First-principles data

tetragonal B$_{2}$Co$_{5}$Sc$_{2}$Zr in P4/mbm by r2SCAN meta-GGA → formation energy from the elements -0.42 eV atom⁻¹